We ran one-shot HSE06 on r2SCAN+rVV10 orbitals and geometries on a freestanding MgO thin film with (100) surfaces and 7 cation layers derived from the Fm-3m rocksalt structure (3×3 cell, bare, doped with 1 Ba for Mg per 79 Å² cell, dopants in the second cation layer) (remark: the same calculation in r2SCAN+rVV10 missed its lab check) and found that its segregation energy of Ba from the film's middle, negative if favorable is -0.407 eV per Ba.
We ran r2SCAN on r2SCAN+rVV10 geometries on a slab model of the monoclinic Hf₀.₅Zr₀.₅O₂ (1̄11) surface (P21/c, free-standing, 6 cation layers) (Hf and Zr in alternate planes, bare, doped with 1 Ba for Hf and 1 O vacancy per 44 Å² cell, dopants in the outermost cation layer) (remark: the same calculation in r2SCAN+rVV10 missed its lab check) and found that its segregation energy of Ba from the film's middle, negative if favorable is -3.063 eV per Ba.